{"compound": "Hf4PtSe6Te4", "space_group": "P3m1, #156", "method": "LDA", "mean density of states in a window of roughly ±0.4 eV centred on EF [states/eV per atom]": 0.244}
{"compound": "KTlCl4", "space_group": "I41/a", "system": "(001) surface, 11.3 Å film", "method": "mBEEF", "calculated Eg^dir [eV]": 3.134}
{"compound": "TlGeSbBr6", "space_group": "P312, #149", "system": "neutral copper interstitial (Cu(i)), 27-atom supercell, elemental reference states", "method": "HSE06", "remark": "doubtful: it includes the strain energy of another functional's geometry", "E_f [eV]": 2.07}
{"compound": "In3Se2S", "space_group": "C2/m, #12", "system": "neutral selenium-on-sulfur antisite (Se(S)), cell size N_atoms = 36", "method": "RS-DDH", "calculated maximum bandgap in the neighbourhood of the Fermi energy [eV]": 1.661, "calculated E_LUMO − E_HOMO [eV]": 1.661}